Formula & Symmetry & Case & observed & Method & Remark & WF [eV] \\
\hline
HgGeSb$_{2}$ (11-20) & No. 160 & 9.0 Å slab & - & r²SCAN & doubtful & 4.51 \\
vanadium molybdenum carbide VMoC & No. 119 & (1 0 0) slab, 4.2 Å slab & - & GGA-PBEsol & - & 4.26 \\
NiSi & Pmmn & (010) surface, 13.1 Å film & NiSi (Pnma): work function 4.84 eV & GGA-PBEsol & - & 4.92 \\
rock-salt HfN & Fm-3m & (110) surface, 6.4 Å film & HfN (Fm-3m): work function 3.7 eV & GGA-PBE & - & 3.52 \\
vanadium disulfide (VS$_{2}$) & No. 164 & sheet, 1-layer & - & LDA & - & 5.68 \\
tantalum disulfide (TaS$_{2}$) & - & sheet & - & GGA-PBE & - & 5.92 \\
MgCdZn2O4 & Amm2 & (010) surface, 12.0 Å film & - & r2SCAN+rVV10 & - & 5.45 \\
rhenium (Re) & No. 194 & (0001) slab, 4.5 Å slab & Re (hcp, P63/mmc): work function 5.5 eV ((0001) face, highest reported value) & GGA-PBE & - & 4.77 \\
niobium disilicide (NbSi$_{2}$) & - & (0001) film, ~13 Å thick, outermost Nb replaced by Hf & - & GGA-PBE & - & 3.54 \\
PdNiGe2 & Pmn21 & (100) surface, 5.3 Å film & - & GGA-PBEsol & - & 4.48 \\
Sc$_{2}$SeTe$_{2}$ & - & Ge-on-Sc substitution (Ge$_{\mathrm{Sc}}$) (3-fold site) in a sheet, 12.5% Ge-doped & - & r2SCAN+rVV10 & doubtful & 5.99 \\
AgAl intermetallic & No. 187 & (11-20) slab, 7.3 Å slab & - & WC & - & 4.07 \\